crystal  case  theory  remark  result
W at the coincidence interface of Ru(0001) with β-Si3N4(0001)  one solute atom per 1.58 nm², matched at 25:3 surface cells, rotated by 30°, Si3N4 strained by 2.6% and 2.6%  RPBE  the same calculation in r2SCAN missed its lab check; an idealized interface, with no sites tried inside the Si3N4  Rice-Wang change in the work of separation per solute atom (negative if embrittling) (solute on the Ru fracture surface) 0.06 eV
bare RuAl(110)  Ti atom (bonded to 4 N, and to Al of the surface) of intact adsorbed Ti(NMe2)4, coverage 1.00 per nm²  PBEsol ΔSCF on r2SCAN+rVV10 geometries  its lab check passed, but had no case like this; its calibration, in a metal, may not carry over; less sure for a transition metal in a compound  core-level Ti 2p3/2 binding energy (from the Fermi level, calibrated to one measured line) 454.98 eV